Computed values

Measurements on VBO3 (R-3c) find a Curie temperature of 32.5 K (calcite type). Within r²SCAN fit to orders, Monte Carlo, calcite-type VBO3 (transition: Curie) is found to have a Curie temperature by the fit to orders of 87 K.

Within HSE, ordered LiSr0.5Ca0.5F3 (R32) is found to have a calculated band gap of 9.53 eV.

FeCoCa2O6 (R-3) was studied in r²SCAN+U, where its net moment equals 0.70 μB per atom.

Within r²SCAN+U, TiFe3O6 (P1) is found to have a density of 5.00 g/cm³ and an energy above competing phases of 17 meV/atom.

Within r²SCAN, PaHfRh2 (Fm-3m) is found to have an energy of formation of -0.61 eV per atom.

Within HSE, ordered Hf0.5Ti0.5NCl (P2_1/m) is found to have a calculated least direct gap of 2.89 eV.

Within r²SCAN, Cd2Rh6B (Fm-3m) is found to have an energy of formation of -0.17 eV per atom.

RuCoBa2O6 (I4/mmm) was studied in r²SCAN, where its largest atomic moment equals 2.78 μB, its magnetisation equals 0.00 T and its lead of parallel spins over the best other order equals -70 meV per magnetic atom.

Within PBE+U, MnNiAc2O6 (Fm-3m) is found to have a density of 8.86 g/cm³.

Within G0W0 from r²SCAN, Be2SO4F2 (C2) (start: r²SCAN) is found to have a least direct gap by G0W0 from r2SCAN of 11.32 eV and an excess of the least direct gap over the band gap by G0W0 from r2SCAN of 0.04 eV.

Hg2Ge3S7 (P2) was studied in r²SCAN, where its net moment equals 0.00 μB per atom.

Within r²SCAN, LiTcAs (P4/nmm) (remark: the magnetic order is undecided) is found to have a net moment of 0.00 μB per atom.

FeLiS2 (I-42d) was studied in r²SCAN linear response, where its magnon bandwidth by linear response equals 186 meV, its Curie-Weiss temperature by linear response equals -1374 K and its magnon speed by linear response equals 72.5 km/s.

NbLi3O4 (P2/c) (compare: structure) was studied in RPBE against the same structure, where its energy in RPBE above the lower structure in its try's report equals 4 meV per atom.

AgLuTe2 (P2_1/m) was studied in HSE, where its calculated least direct gap equals 1.78 eV.

When Os2U (Fd-3m) is measured, the density is 19.42 g/cm³ (MgCu2 type (C15), 297 K, X-ray powder diffraction). Within GGA-PBE, C15 Os2U is found to have a density of 19.24 g/cm³, an energy above competing phases of 62 meV/atom, a cohesive energy of 7.77 eV/atom and a states at Fermi level of 1.81 per eV per atom.